Computed values

| crystal | symmetry | theory | remark | result |
|---|---|---|---|---|
| LaNiP | P63/mmc | PBEsol+DMFT | - | largest local d moment surviving at long times in the paramagnet 0.038 μB; max. d-shell μ_inst 0.997 μB |
| Mn8V3FeAl4 | #221 | vdW-DF-cx | doubtful | D(E) averaged from about 0.4 eV below to about 0.4 eV above EF 0.823 states/eV per atom; DOS spin polarization near EF -49.79 %; maximum local spin moment 1.396 μB |